Simulation summary

hexagonal Ti (titanium) (space group P6₃/mmc), Hf_Ti at the (0001) I2 stacking fault; RPBE on r2SCAN geometries (remark: not checked against measurements); E_seg at the site nearest the fault plane, negative for binding: -0.031 eV
cubic ZnTe (zinc telluride) (space group F4̄3m), Cu interstitial at the (111) intrinsic stacking fault, charge +1; r²SCAN (remark: not checked against measurements); minimum segregation energy over sites in the planar fault, for the side of the polar fault on which the defect has the lower energy, negative if bound to the fault: -0.050 eV
cubic Al (aluminum) (space group Fm3̄m), substitutional P solute on the Al site at a coherent (111) twin boundary; PBEsol on rescaled r2SCAN geometries (VASP) (remark: not checked against measurements; a lower structure may be missing); E_seg at the site nearest the fault plane, negative for binding: -0.051 eV
cubic Cu (copper) (space group Fm3̄m), substitutional Y on the Cu site at the (111) extrinsic stacking fault; r²SCAN (remark: not checked against measurements); E_seg at the site nearest the fault plane, negative for binding: -0.077 eV